DFT results

Task: estimate the LDA result for Ge₃PdPt₅ (space group Amm2) (remark: doubtful: the cell and its end members may not have kept one structure).
Answer: energy of mixing ΔE_mix (reference states: Pt₂Ge and Pd₂Ge, both in space group P6̄2m) -14.53 meV/atom

Task: estimate the HISS result for Ge₃Pd₄Pt₂ (space group Amm2) (remark: doubtful: the cell and its end members may not have kept one structure).
Answer: energy of mixing ΔE_mix (reference states: Pt₂Ge and Pd₂Ge, both in space group P6̄2m) -41.41 meV/atom